Simulation summary

BaHgI [R-3m] was studied in the learned potential PET-MAD, at its own relaxed structure and not DFT's, where its MLIP-relaxed volume equals 41.63 Å³ per atom, its MLIP formation energy (MLIP-relaxed structures) equals -1.274 eV atom⁻¹ and its ML-potential decomposition energy (negative if stable, all structures relaxed with the same potential) equals 73 meV per atom. Within the learned potential PET-MAD, at its own relaxed structure and not DFT's, HfZnPN [R-3m] is found to have a MLIP-relaxed volume of 14.81 Å³ per atom, a MLIP formation energy (MLIP-relaxed structures) of -1.079 eV atom⁻¹ and a ML-potential decomposition energy (negative if stable, all structures relaxed with the same potential) of 61 meV per atom. CsHfRh3P2 [P4/nmm] was studied in the learned potential PET-MAD, at its own relaxed structure and not DFT's, where its MLIP-relaxed volume equals 21.59 Å³ per atom, its MLIP formation energy (MLIP-relaxed structures) equals -0.808 eV atom⁻¹ and its ML-potential decomposition energy (negative if stable, all structures relaxed with the same potential) equals 136 meV per atom. La2ThC2 [P-3m1] was studied in the learned potential PET-MAD, at its own relaxed structure and not DFT's, where its MLIP-relaxed volume equals 23.55 Å³ per atom, its MLIP formation energy (MLIP-relaxed structures) equals -0.299 eV atom⁻¹ and its ML-potential decomposition energy (negative if stable, all structures relaxed with the same potential) equals 14 meV per atom. Within the learned potential PET-MAD, at its own relaxed structure and not DFT's, ScOs4Al8 [I4/mmm] is found to have a MLIP-relaxed volume of 14.75 Å³ per atom, a MLIP formation energy (MLIP-relaxed structures) of -0.586 eV atom⁻¹ and a ML-potential decomposition energy (negative if stable, all structures relaxed with the same potential) of 34 meV per atom. Within the learned potential PET-MAD, at its own relaxed structure and not DFT's, RbHf2Se3 [P63/mmc] is found to have a MLIP-relaxed volume of 24.08 Å³ per atom, a MLIP formation energy (MLIP-relaxed structures) of -1.322 eV atom⁻¹ and a ML-potential decomposition energy (negative if stable, all structures relaxed with the same potential) of 117 meV per atom. Within the learned potential PET-MAD, at its own relaxed structure and not DFT's, Sr2C3 [C2/m] is found to have a MLIP-relaxed volume of 19.58 Å³ per atom, a MLIP formation energy (MLIP-relaxed structures) of -0.161 eV atom⁻¹ and a ML-potential decomposition energy (negative if stable, all structures relaxed with the same potential) of -29 meV per atom. SrHgI [P-3m1] was studied in the learned potential PET-MAD, at its own relaxed structure and not DFT's, where its MLIP-relaxed volume equals 39.53 Å³ per atom, its MLIP formation energy (MLIP-relaxed structures) equals -1.185 eV atom⁻¹ and its ML-potential decomposition energy (negative if stable, all structures relaxed with the same potential) equals 73 meV per atom. AcPdGaSi2 [I4mm] was studied in the learned potential PET-MAD, at its own relaxed structure and not DFT's, where its MLIP-relaxed volume equals 19.98 Å³ per atom, its MLIP formation energy (MLIP-relaxed structures) equals -0.622 eV atom⁻¹ and its ML-potential decomposition energy (negative if stable, all structures relaxed with the same potential) equals 39 meV per atom. CsLiTl2O4 [R-3m] was studied in the learned potential PET-MAD, at its own relaxed structure and not DFT's, where its MLIP-relaxed volume equals 14.96 Å³ per atom, its MLIP formation energy (MLIP-relaxed structures) equals -1.133 eV atom⁻¹ and its ML-potential decomposition energy (negative if stable, all structures relaxed with the same potential) equals 61 meV per atom. Within the learned potential PET-MAD, at its own relaxed structure and not DFT's, Cs2Cu9Te2Se5 [I4mm] is found to have a MLIP-relaxed volume of 21.49 Å³ per atom, a MLIP formation energy (MLIP-relaxed structures) of -0.404 eV atom⁻¹ and a ML-potential decomposition energy (negative if stable, all structures relaxed with the same potential) of 15 meV per atom. CoZn3Ga [R-3m] was studied in the learned potential PET-OMATPES, at its own relaxed structure and not DFT's, where its MLIP-relaxed volume equals 16.17 Å³ per atom, its MLIP formation energy (MLIP-relaxed structures) equals -0.048 eV atom⁻¹ and its ML-potential decomposition energy (negative if stable, all structures relaxed with the same potential) equals 83 meV per atom.